{"compound": "β-Si3N4", "space_group": "P63/m", "system": "C on Si's site next to a vacancy of N, charge -2, spin 1/2, on the N site with 3 Si at a mean 1.74 Å, about C1 symmetry, nucleus: N with 1 C at 1.47 Å and 2 Si at 1.74 to 1.76 Å, 1.47 Å from the atom with the most spin", "method": "hybrid DFT (HSE06)", "principal component of A(¹⁴N) with the smallest absolute value [MHz]": 2.50, "principal component of A(¹⁴N) with the second-largest magnitude [MHz]": -5.80, "largest-magnitude principal value of the ¹⁴N hyperfine tensor [MHz]": -6.54, "core polarisation term of the ¹⁴N isotropic HFCC [MHz]": -2.04}
{"compound": "wurtzite GaN", "space_group": "P6_3mc, no. 186", "system": "manganese substitutional on gallium (Mn_Ga), charge 0, spin 2, about C3v symmetry, nucleus: N with 1 Mn at 1.91 Å and 3 Ga at 1.97 to 1.98 Å, 1.91 Å from the atom with the most spin", "method": "hybrid DFT (HSE06)", "principal component of A(¹⁴N) with the smallest absolute value [MHz]": -2.19, "principal component of A(¹⁴N) with the second-largest magnitude [MHz]": -2.19, "largest-magnitude principal value of the ¹⁴N hyperfine tensor [MHz]": -7.75, "core polarisation term of the ¹⁴N isotropic HFCC [MHz]": 1.52}